Calculated properties

Task: estimate the LDA result for YSnSb2 (P4/mmm, No. 123).
Answer: volume 28.3 Å³/atom

Q: What does GGA-PBEsol give for MoCuAl2 (P4/mmm)?
A: The formation enthalpy is -0.23 eV/atom.

Task: estimate the GGA-PBEsol result for ordered Zr0.5Ti0.5C (Pmmn, No. 59).
Answer: intrinsic resistivity at 300 K 18.0 uOhm cm

Q: What does GGA-PBEsol give for AgAuCuSbTe4 (P222, No. 16) (remark: without LO-TO splitting)?
A: The ω_max(Γ) is 157 1/cm.

Q: What does r²SCAN give for K3TeF (Pm-3m, No. 221)?
A: The computed direct band gap is 3.121 eV.

Task: estimate the GGA-PBEsol result for YScOSe2 (P4/nmm, No. 129).
Answer: bulk modulus B 76 GPa

Q: What does PET-MAD-S 1.6 (machine-learned potential) give for Sr3NF3 (Pm-3m, No. 221)?
A: The aggregate compressional wave velocity V_P is 5.493 km/s, the S-wave velocity of the polycrystalline material is 3.242 km/s and the Debye temperature Θ_D from the average sound velocity is 397.3 K.

Task: estimate the PET-MAD-S 1.6 (machine-learned potential) result for Cs2PbCl2At2 (I4/mmm, No. 139).
Answer: volume 45.7 Å³/atom

Task: estimate the WC result for CaMgSe2 (R-3m).
Answer: conduction-band effective mass 0.42 m0

Task: estimate the RPA@r²SCAN result for Hf2ZrRh (P4/mmm, No. 123).
Answer: formation enthalpy -0.43 eV/atom

Task: estimate the PET-OMat-S (machine-learned potential) result for AlPO4 (P21) (+2.4% biaxial strain in the (001) plane).
Answer: lowest ω_opt(Γ) (< 0 if imaginary) 17.53 1/cm

Q: What does GGA-PBEsol give for Ta2Au (I4/mcm, No. 140)?
A: The volume is 17.8 Å³/atom.

Task: estimate the HSE result for Pb2CuS3 (Immm, No. 71).
Answer: Debye temperature Θ_D from the average sound velocity 223.8 K

Task: estimate the r²SCAN result for Ca4BiTe2Cl (I4/mmm, No. 139).
Answer: average ε_∞ 6.249 and long-wavelength refractive index n_∞ averaged over polarisation directions 2.500

Q: What does r²SCAN give for Y3PdZn3Si2 (P-62m, No. 189)?
A: The average DOS within approximately ±0.2 eV of the Fermi level is 0.398 states/eV per atom.

Task: estimate the GGA-PBEsol result for L12 FePd3 ((110)-plane biaxial strain: +4.5%, cell clamped out of plane).
Answer: total magnetic moment per atom 1.08 μ_B/atom
In experiments on unstrained FePd3 (Cu3Au type, Pm-3m), the saturation moment per atom is 1.1 μB (polycrystal, atomically ordered, extrapolated to 0 K, magnetisation).

Task: estimate the r²SCAN result for Cs2PbMnBr6 (P-3m1).
Answer: lowest ω_opt(Γ) (< 0 if imaginary) 26.04 1/cm

Task: estimate the r²SCAN+rVV10 result for TlCuS (P4/nmm, No. 129) (at the lattice parameters of TlCuSe).
Answer: mean distance to the closest neighbouring atom 2.653 Å and mean bond length between the S site and its 4 nearest neighbours 2.412 Å

Task: estimate the GGA-PBEsol result for ZrAuGaSn (P-1, No. 2).
Answer: volume 18.8 Å³/atom

Task: estimate the GW (G0W0@r²SCAN) result for Ag4Au4SeS3 (Cm).
Answer: computed electronic band gap 1.32 eV

Task: estimate the r²SCAN result for Mg3Mn2FePt6 (Cmmm, No. 65) (remark: not the ground state).
Answer: volume 15.1 Å³/atom

Task: estimate the GGA-PBEsol result for YZrTaO6 (P42nm, No. 102).
Answer: elastic constant C13 137.0 GPa, elastic constant C33 430.7 GPa, elastic constant C44 76.29 GPa, ν_H 0.311, aggregate compressional wave velocity V_P 6.941 km/s and S-wave velocity of the polycrystalline material 3.634 km/s

Q: What does r²SCAN give for SrCdSi (P63/mmc, No. 194) (at the lattice parameters of SrZnSi)?
A: The average DOS within approximately ±0.2 eV of the Fermi level is 0.286 states/eV per atom.

Task: estimate the GGA-PBEsol result for RuAl7 (P4/mmm, No. 123).
Answer: computed electronic band gap 0.00 eV